Calculated properties

crystal  space group  system  functional  remark  result
GaN  -  (Al_Ga–Ga_i) defect complex  r²SCAN  Al_Ga–Ga_i(+3) has rearranged away from the named sites  metastable transition level above valence band (+3/+2) 1.74 eV
La2Zr2O7  Fd-3m  La_Zr, under the most favorable growth conditions for the defect  r2SCAN with HSE06 band edges  -  formation energy with Fermi level at valence band top (charge +2) 0.16 eV; formation energy with Fermi level at valence band top (charge 0) 2.02 eV; formation energy with Fermi level at valence band top (charge -1) 3.04 eV; formation energy with Fermi level at valence band top (charge -2) 7.82 eV
quartz (SiO2)  P3221  (S_O–Na_i) defect complex  HSE  shallow levels aren't counted  lowest stable charge -1 e
monoclinic Mo8O23  P2/c  (001) face, terminated by a half layer of O over MoO, a half layer of O and 2 O, from the bulk band edges  r2SCAN+U  -  ionization energy 6.9 eV
Ba3AlAs3  Cmce  (201) face, terminated by Ba over As, Ba, As, Al, Ba, As and Ba, from the bulk band edges  r2SCAN+rVV10  -  ionization energy 3.0 eV
AgCoS2  R-3m  (01-12) face, terminated by S over AgCo  r²SCAN  -  surface energy 0.6 J/m²
molybdenite (MoS2)  P63/mmc  (Se_S–Ti_Mo) defect complex  r²SCAN  -  binding energy (positive if they attract) (Se_S(0) + Ti_Mo(0) → Se_S–Ti_Mo(0)) -0.04 eV; binding energy (positive if they attract) (Se_S(0) + Ti_Mo(-1) → Se_S–Ti_Mo(-1)) -0.03 eV; binding energy (positive if they attract) (Se_S(0) + Ti_Mo(-2) → Se_S–Ti_Mo(-2)) -0.02 eV
MgO  -  N migration by the vacancy mechanism, rock-salt, on O's site, paired with a vacancy of O, charge -1  RPA+ on HSE06's orbitals  this method missed its lab check  migration barrier (in all three dimensions) 5.37 eV
cubic NbN  -  Rh at infinite dilution  r²SCAN  it replaces N; with a chemical potential of -1.78 eV for the replaced atom  heat of solution from its element 2.67 eV
CsSb(PO4)2  P-3  Tm on Sb's site, in the growth that favours it most  r2SCAN with HSE06 band edges  further charges may be stable  formation energy with Fermi level in mid gap 2.63 eV
SnTaO3  C2  N_O, growth environment most conducive to this defect, lattice site 4c (0.14, 0.03, 0.33)  r2SCAN with HSE06 band edges  -  formation energy with Fermi level in mid gap 1.05 eV
Sr3ScRhO6  R-3c  V_Sc^0, Sc-rich  r²SCAN  -  unrelaxed formation energy 11.94 eV; change of net moment 2.9 μB
InGaZnO4  P2/m  (Al_Zn–Hf_In) defect complex, ordered alloy phase  r²SCAN  -  binding energy (positive if they attract) (Al_Zn(+1) + Hf_In(+1) → Al_Zn–Hf_In(+2)) -0.19 eV
ZnS  P3m1  Pm on Zn's site, site 1b at 1/3 2/3 0.38  r2SCAN with HSE06 band edges  further charges may be stable  unpaired electrons outside 4f shells (charge +1) 0.00; unpaired electrons outside 4f shells (charge 0) 1
Sn3Te2Se  P-3m1  (10-10) face, terminated by a half layer of SnSe over SnTe  r2SCAN+rVV10  -  tensile surface stress averaged over directions 0.1 N/m
PtxAg1−xS (x = 0.733)  P42/mmc  disordered solid solution  r²SCAN  -  formation energy -0.4 eV per atom
As2SeS2  P21/c  Se_S, 4e site at (0.06, 0.7, 0.6), most favorable growth conditions for the defect  r2SCAN+rVV10 with HSE06 band edges  -  formation energy with Fermi level in mid gap -0.02 eV
Pd8In2Se  P4/mmm  (101) face, terminated by Pd over In  r²SCAN  -  work function 4.4 eV
NaInGe2O6 pyroxene  -  (11-1) face, terminated by NaO over Ge, from the bulk band edges  r²SCAN  -  ionization energy 7.3 eV
BiNbO4  P-1  neutral O vacancy, site 2i at 0.49 0.1 0.32, O-rich  r²SCAN  -  formation energy 4.1 eV
Ag2GeS3  Cc  (010) face, terminated by Ag over S  r²SCAN  -  surface energy 0.4 J/m²
Bi2(SeO3)2(SeO4)  C2/c  F_O, 8f (0.21, 0.4, 0.02), at equilibrium with the competing phases the host would decompose into  r2SCAN with HSE06 band edges  -  formation energy with Fermi level in mid gap 1.27 eV
olivine-type Mg2GeSe4  -  Se_i, under the most favorable growth conditions for the defect  r2SCAN with HSE06 band edges  further charges may be stable  formation energy with Fermi level at valence band top (charge -2) 6.22 eV
ordered Cd0.5Zn0.5Te  I-42d  Li_Zn, under the most favorable growth conditions for the defect  r2SCAN+rVV10 with HSE06 band edges  -  formation energy with Fermi level in mid gap 0.03 eV